Within HSE06 on r2SCAN geometries, an O atom (bonded to 1 In, 1 Ga and 1 Zn; 3.83 Å from the defect) at an O vacancy (charge +2; the missing O was bonded to 2 Ga and 1 Zn; nearest metals Ga at 2.3 Å, Zn at 2.4 Å, Ga at 2.4 Å, Ga at 3.1 Å and In at 3.5 Å) in InGaZnO4 in the amorphous phase (remark: such values missed their lab check; a learned potential made the glass) is found to have a ¹⁷O quadrupolar coupling constant C_Q of 5.51 MHz. Ta at the Cu(111)/3C-SiC(111) coincidence interface with Si-terminated SiC (most stable site, one solute atom per 0.72 nm², matched at 13:9 surface cells, rotated by 13.9°, SiC strained by -1.4% and -1.4%) was studied in r²SCAN (remark: an idealized interface, with no sites tried inside the SiC), where its distance from the Ta solute to the nearest C atom equals 2.53 Å, its distance from the Ta solute to the nearest Cu atom equals 2.56 Å, its distance from the Ta solute to the nearest Si atom equals 2.66 Å, its Bader partial charge of the Ta impurity atom equals 1.18 e, its Hirshfeld magnetic moment on the Ta solute atom equals 0.00 μB and its Voronoi cell volume of the Ta solute equals 12.9 Å3. Within r2SCAN ΔSCF, boron at the aluminum position in Al1 N1 (charge 0, atom: N with 4 Al at 1.87 to 1.88 Å, 3.1 Å from the defect) (remark: such values missed their lab check) is found to have a binding-energy shift of the N 1s photoemission peak from its position in the defect-free material of -0.14 eV, an initial-state contribution to the N 1s core-level shift relative to the perfect crystal of -0.21 eV and a screening contribution to the N 1s binding-energy shift with respect to the pristine crystal of 0.07 eV. Within r²SCAN, an O atom (bonded to 2 In and 1 Zn; 3.14 Å from the defect) at an O vacancy (charge 0; the missing O was bonded to 2 In and 1 Zn; nearest metals Zn at 1.7 Å, In at 1.9 Å, In at 2.1 Å, In at 3.3 Å and Zn at 3.5 Å) in a-InGaZnO (In:Ga:Zn = 2:1:3) (remark: not checked against measurements; a learned potential made the glass; it may ionize in a larger cell; with the core hole its sign may differ) is found to have an initial-state O 1s binding energy relative to the average for oxygen in the defect-free film of -0.22 eV and an O 1s binding energy shift in the initial-state approximation, relative to the same atom without the defect of 0.13 eV. Within PBE0-D3(BJ)//ωB97X-D3(BJ), the dissociation of SnH2Cl2 into SnH2Cl and Cl in the gas phase (remark: not checked against measurements) is found to have a D_0 of 3.85 eV. O vacancy in the vicinity of the a-SiO2/a-HfO2 interface (1.2 Å into the amorphous HfO2 from interface 1, total charge 0, reaction: the O vacancy + H2 → 2 H on its cations) was studied in r²SCAN (remark: one path at one site in one model; the H2 is bound to the site; not checked against measurements), where its ΔE_IS vs. neutral site + H2(g) equals 0.50 eV, its saddle-point energy relative to the neutral site and H2 at infinite separation equals 0.59 eV and its final-state energy, E_FS, with the bare neutral site and H2 in the gas phase as the energy zero equals -1.31 eV. An O atom (bonded to 2 In and 2 Ga at 1.85 to 2.28 Å) in amorphous In-Ga-Zn oxide (In:Ga:Zn = 2:3:1) (defect-free, quenched sample 2) was studied in LAK on r2SCAN geometries (remark: such values missed their lab check; a learned potential made the glass; the sign means little, as η is near 1), where its ¹⁷O quadrupolar coupling constant C_Q equals 2.22 MHz. Within r2SCAN on r2SCAN+rVV10 geometries, a surface O atom (bonded to 3 Hf, and to Ti of the adsorbate; 1.2 Å below the adsorbate-free surface's top heavy atom) beside the adsorbed product of the step O-H* + TiCl4 → O-TiCl3* + HCl on monoclinic HfO2(-111) hydroxylated to 2.3 bridged and 2.3 terminal OH groups/nm² (coverage 0.76 per nm²) (remark: the product may have lower forms) is found to have a ground-state q_Bader(O) of -1.34 e and an O Bader charge (core-hole state, incl. hole charge) of -0.84 e. Ta at the Σ5 (210)[001] symmetric tilt grain boundary in bcc Mo (substituting for Mo, 1.13 solute atoms per nm²) was studied in PBEsol + Landauer transport (remark: the same calculation in r2SCAN missed its lab check on pure metals' clean boundaries; may not be converged), where its RA_doped − RA_clean equals -0.002 fΩ m², its specific resistance equals 0.906 fΩ m², its average probability of electron reflection equals 53.1 % and its Landauer–Büttiker conductance per unit area equals 0.5868 ×10¹⁵ S/m². Within ωB97M-V//r2SCAN+rVV10, the reaction O-H* + HfCl4 → O-HfCl3* + HCl (first ligand exchange) on La2O3 (0001) (hexagonal, hydroxylated, 10.0 OH/nm²) (1.20 nm² cell) (remark: r2SCAN+rVV10 missed its lab check on barriers; a higher saddle may lie on the way; a lower path may exist; other bonds change too; the saddle may be that of another motion) is found to have an activation energy from the adsorbed state of 2.03 eV, an E_TS − E(separated reactants) of -2.00 eV and a reverse barrier from an intermediate of 2.00 eV. Within a collision-limit estimate on CCSD(T)//PBE0-D3(BJ), the gas-phase reaction MnCp(CO)2(NH3) → MnCp(CO)2 + NH3 (remark: not checked against measurements; a ground state's spin is unsure; a large T1 diagnostic) is found to have a log10 of an upper bound on the high-pressure rate constant in s⁻¹ at 200 °C of 4.5, a log10 of an upper bound on the high-pressure rate constant in s⁻¹ at 300 °C of 7.0 and a log10 of an upper bound on the high-pressure rate constant in s⁻¹ at 400 °C of 8.7. Within RPBE + transition-state theory with r2SCAN vibrations, Hf1 Si1 (Pnma) (0.2 at.% excess Hf) (remark: the same calculation in r2SCAN missed its lab check on diffusion in compounds; a lower path may exist) is found to have an activation energy for net-transport (not tracer) diffusion of Hf along the b axis at 300 °C of 1.53 eV, a log₁₀ of the b-axis Hf diffusivity for net mass transport (not the tracer diffusivity) in cm²/s at 100 °C of -29.2, a log₁₀ of the b-axis Hf diffusivity for net mass transport (not the tracer diffusivity) in cm²/s at 300 °C of -21.5 and a log₁₀ of the b-axis Hf diffusivity for net mass transport (not the tracer diffusivity) in cm²/s at 400 °C of -19.5.